Formula & Space group & Theory & Volume [Å³ per atom] \\
\hline
tetragonal BiHf$_2$ & I4/mmm & PBEsol & 23 \\